r2SCAN-D4//ωB97X-D3(BJ) predicts that gaseous Ir(C2H4)2 (name: bis(ethylene)iridium) (remark: not checked against measurements; includes a large, rough spin-orbit shift) has a vertical electron affinity of 0.76 eV.
PBE0-D3(BJ)//ωB97X-D3(BJ) predicts that gaseous GeHI3 (name: triiodogermane) (remark: not checked against measurements; probably a little low, as the bonds to iodine come out too short) has a vertical electron affinity of 1.17 eV and an anion vertical detachment energy of 2.87 eV.
ωB97M-V//ωB97X-D3(BJ) predicts that gaseous FeCp(NH2) (name: amido(cyclopentadienyl)iron) (remark: not checked against measurements) has a vertical electron affinity of 0.43 eV, an adiabatic electron affinity of 0.57 eV and an anion vertical detachment energy of 0.71 eV.
r2SCAN-D4//ωB97X-D3(BJ) gives gaseous InMeI (name: iodo(methyl)indium) (remark: not checked against measurements; probably a little low, as the bonds to iodine come out too short) a vertical electron affinity of 1.55 eV and an anion vertical detachment energy of 2.29 eV.
CCSD(T)//ωB97X-D3(BJ) predicts that gaseous TaCl2I (name: dichloroiodotantalum) (remark: not checked against measurements; a ground state's spin is unsure; probably a little low, as the bonds to iodine come out too short) has a vertical electron affinity of 1.32 eV.
B2GP-PLYP-D3(BJ)//ωB97X-D3(BJ) predicts that gaseous RuOBr (name: bromooxoruthenium) (remark: not checked against measurements; a ground state's spin is unsure; spin-contaminated; an electronic state is unsure) has a vertical electron affinity of 1.88 eV.
B2GP-PLYP-D3(BJ)//ωB97X-D3(BJ) gives gaseous Cu(thd) (name: (2,2,6,6-tetramethyl-3,5-heptanedionato)copper) (remark: not checked against measurements) a vertical electron affinity of 0.09 eV, an adiabatic electron affinity of 0.37 eV and an anion vertical detachment energy of 0.87 eV.
ωB97M-V//ωB97X-D3(BJ) gives gaseous Mn(CO)2 (name: dicarbonylmanganese) (remark: not checked against measurements; spin-contaminated) a vertical electron affinity of 0.53 eV.
ωB97M-V//ωB97X-D3(BJ) gives gaseous CClBr (name: bromochloromethylene) (remark: not checked against measurements) a vertical electron affinity of 1.34 eV, an adiabatic electron affinity of 1.71 eV and an anion vertical detachment energy of 2.08 eV.
r2SCAN-D4//ωB97X-D3(BJ) gives gaseous CuO (name: copper monoxide) (remark: not checked against measurements; lacks the spin-orbit correction) a vertical electron affinity of 1.61 eV.
PBE0-D3(BJ)//ωB97X-D3(BJ) gives gaseous RuF6 (name: ruthenium hexafluoride) (remark: not checked against measurements) a vertical electron affinity of 6.32 eV, an adiabatic electron affinity of 6.66 eV and an anion vertical detachment energy of 6.88 eV.
ωB97M-V//ωB97X-D3(BJ) gives gaseous BBr2I (name: dibromoiodoborane) (remark: not checked against measurements) a vertical electron affinity of 0.50 eV, an adiabatic electron affinity of 0.95 eV and an anion vertical detachment energy of 1.87 eV.
B2GP-PLYP-D3(BJ)//ωB97X-D3(BJ) gives gaseous Si(SiH3)2 (name: bis(silyl)silicon) (remark: not checked against measurements) a vertical electron affinity of 1.72 eV, an adiabatic electron affinity of 2.00 eV and an anion vertical detachment energy of 2.18 eV.
B2GP-PLYP-D3(BJ)//ωB97X-D3(BJ) predicts that gaseous SiOClBr (name: bromochlorooxosilicon) (remark: not checked against measurements) has a vertical electron affinity of 0.46 eV, an adiabatic electron affinity of 1.88 eV and an anion vertical detachment energy of 3.08 eV.
PBE0-D3(BJ)//ωB97X-D3(BJ) predicts that gaseous AlCl2Br (name: bromodichloroaluminium) (remark: not checked against measurements) has a vertical electron affinity of 0.26 eV, an adiabatic electron affinity of 1.51 eV and an anion vertical detachment energy of 2.71 eV.
B2GP-PLYP-D3(BJ)//ωB97X-D3(BJ) predicts that gaseous Cu(O2CH)2 (name: bis(formato)copper) (remark: not checked against measurements; the double hybrid and the other functionals disagree) has a vertical electron affinity of 2.05 eV, an adiabatic electron affinity (the anion is rearranged) of 3.54 eV and an anion vertical detachment energy (the anion is rearranged) of 4.91 eV.
B2GP-PLYP-D3(BJ)//ωB97X-D3(BJ) gives gaseous LaI3 (name: lanthanum triiodide) (remark: not checked against measurements; probably a little low, as the bonds to iodine come out too short) a vertical electron affinity of 1.65 eV and an anion vertical detachment energy of 1.81 eV.
ωB97M-V//ωB97X-D3(BJ) gives gaseous S2Cl2 (name: disulfur dichloride) (remark: not checked against measurements) a vertical electron affinity of 0.39 eV.
CCSD(T)//ωB97X-D3(BJ) gives gaseous GeH2I (name: iodogermyl radical) (remark: not checked against measurements; probably a little low, as the bonds to iodine come out too short) a vertical electron affinity of 1.72 eV and an anion vertical detachment energy of 3.05 eV.
B2GP-PLYP-D3(BJ)//ωB97X-D3(BJ) gives gaseous HfH2 (name: hafnium dihydride) (remark: not checked against measurements; spin-contaminated) a vertical electron affinity of 0.42 eV, an adiabatic electron affinity of 0.51 eV and an anion vertical detachment energy of 0.60 eV.
CCSD(T)//ωB97X-D3(BJ) gives gaseous AlH2Cl (name: chlorodihydridoaluminium) (remark: not checked against measurements) a vertical electron affinity of 0.07 eV, an adiabatic electron affinity of 0.60 eV and an anion vertical detachment energy of 1.48 eV.
r2SCAN-D4//ωB97X-D3(BJ) predicts that gaseous IrS2 (name: iridium disulfide) (remark: not checked against measurements; lacks the spin-orbit correction) has a vertical electron affinity of 2.59 eV.
r2SCAN-D4//ωB97X-D3(BJ) gives gaseous InClI2 (name: chlorodiiodoindium) (remark: not checked against measurements; probably a little low, as the bonds to iodine come out too short) a vertical electron affinity of 1.25 eV and an anion vertical detachment energy of 3.20 eV.
B2GP-PLYP-D3(BJ)//ωB97X-D3(BJ) predicts that gaseous CuF(vtms) (name: fluoro(vinyltrimethylsilane)copper) (remark: not checked against measurements) has a vertical electron affinity of -0.04 eV, an adiabatic electron affinity of 0.47 eV and an anion vertical detachment energy of 0.91 eV.
r2SCAN-D4//ωB97X-D3(BJ) predicts that gaseous SnBrI3 (name: bromotriiodotin) (remark: not checked against measurements; probably a little low, as the bonds to iodine come out too short) has a vertical electron affinity of 1.86 eV and an anion vertical detachment energy of 3.15 eV.
CCSD(T)//ωB97X-D3(BJ) gives gaseous W(CO)(N2) (name: carbonyl(dinitrogen)tungsten) (remark: not checked against measurements; a ground state's spin is unsure; lacks the spin-orbit correction; not a one-electron transition, so may not be a spectrum's first strong band) a vertical electron affinity of 1.05 eV.
B2GP-PLYP-D3(BJ)//ωB97X-D3(BJ) gives gaseous SiCl2I2 (name: dichlorodiiodosilane) (remark: not checked against measurements) a vertical electron affinity of 0.23 eV, an adiabatic electron affinity of 1.47 eV and an anion vertical detachment energy of 2.66 eV.
r2SCAN-D4//ωB97X-D3(BJ) predicts that gaseous NiF(dmamp) (name: (1-dimethylamino-2-methyl-2-propoxo)fluoronickel) (remark: not checked against measurements; the double hybrid and the other functionals disagree) has a vertical electron affinity of 0.48 eV.
PBE0-D3(BJ)//ωB97X-D3(BJ) predicts that gaseous Co(CO)2(NO)(PH3) (name: dicarbonyl(nitrosyl)(phosphine)cobalt) (remark: not checked against measurements; the double hybrid and the other functionals disagree) has a vertical electron affinity of 0.40 eV.
CCSD(T)//ωB97X-D3(BJ) predicts that gaseous Si2H3 (name: disilenyl radical) (remark: not checked against measurements) has a vertical electron affinity of 2.24 eV and an anion vertical detachment energy of 2.36 eV.
ωB97M-V//ωB97X-D3(BJ) gives gaseous SnO (name: tin monoxide) (remark: not checked against measurements) a vertical electron affinity of 0.57 eV, an adiabatic electron affinity of 0.65 eV and an anion vertical detachment energy of 0.69 eV.
r2SCAN-D4//ωB97X-D3(BJ) gives gaseous ReS (name: rhenium monosulfide) (remark: not checked against measurements; includes a large, rough spin-orbit shift; a ground state's spin is unsure) a vertical electron affinity of 1.79 eV and an adiabatic electron affinity of 1.79 eV.